First-principles data

[DFT (r2SCAN)] tetragonal Cd₂SnSe₄ (No. 121), substitutional Au on the Cd site, 1/10 substitution: net μ_spin per cell = 1 Bohr magnetons, largest single-site spin moment (m_max) = 0.226 Bohr magnetons
[DFT (PBEsol)] CoNi₃Cu₂, film with its surfaces parallel to the (0001) planes, around 12 Å in thickness: total magnetic moment per atom = 0.53 μ_B/atom
[SCAN] cubic LiScAuAl (No. 216), (110) surface plane, thickness t = 9.0 Å: WF = 3.06 eV
[r2SCAN+SOC] orthorhombic BeCdSe₂ (No. 31), (100) surface plane, thickness t = 11.7 Å: calculated energy gap = 2.44 eV
[hybrid DFT (HSE06)] orthorhombic LaCoO₃ (No. 62), (100) surface plane, thickness t = 5.3 Å: calculated energy gap = 2.70 eV [measured: bulk LaCoO3 (perovskite, R-3c): band gap = 0.8 eV (approximate value)]
[r2SCAN+rVV10] trigonal Hf₂ZrS₂Se₄ (No. 156), neutral missing Se atom (site 4 of 4), supercell of 36 atoms: average outward movement of the atoms coordinating the defect site = 0.057 Å, maximum host-atom displacement = 0.057 Å
[rev-vdW-DF2] La4GeBiTe2 (P2/m): N(E) within ~0.4 eV of EF = 0.316 states/eV per atom
[hybrid DFT (HSE06)] Hf3Co (Cmcm): enthalpy of formation = -0.04 eV/atom